DFT results

Within DFT-HSE06, tetragonal Cs2SnCl4IBr (I4mm, tetragonal) is found to have a mean atomic volume of 37.1 Å3/atom.

Within PET-OMAD-S (machine-learned potential), tetragonal LuMo5 (P4/mmm, tetragonal) (-0.5% uniaxial strain along [100]) (remark: without LO-TO splitting) is found to have a highest phonon wavenumber at q = 0 (without LO–TO splitting) of 250 cm-1.

Within PET-MAD-S 1.6 (machine-learned potential), orthorhombic Cd3PbTe4 (Pmm2, orthorhombic) (remark: without LO-TO splitting) is found to have a highest phonon wavenumber at q = 0 (without LO–TO splitting) of 145 cm-1.

Within DFT-HSE06, tetragonal ordered Hf0.5Zr0.5Zn (P4/mmm, tetragonal) (remark: without LO-TO splitting) is found to have a highest phonon wavenumber at q = 0 (without LO–TO splitting) of 189 cm-1.

Within DFT-HSE06, tetragonal Ru2ZrGe (P4/mmm, tetragonal) is found to have a density of states N(E) averaged over approximately EF ± 0.4 eV of 0.124 states/eV per atom and a maximum zone-centre vibrational frequency of the computational cell of 287.3 cm-1.

Within DFT-PBEsol, tetragonal MnZn6CoN2 (I4/mmm, tetragonal) (remark: doubtful) is found to have a calculated density of 7.100 g/cm³, an avg. NN distance rNN of 2.100 Å, an a of 5.898 Å, a lattice constant c of 7.183 Å, an average nearest-neighbor distance around Co (CN = 2) of 1.782 Å and an average nearest-neighbor distance around Mn (CN = 2) of 1.810 Å.

Cs2LiInCl6 (P-3m1) was studied in DFT-PBEsol, where its heat of formation equals -1.74 eV per atom.

trigonal MgCa2F6 (P-31m, trigonal) (+3% uniaxial strain along [0001]) was studied in DFT-HSE06, where its theoretical minimum vertical band gap equals 9.122 eV.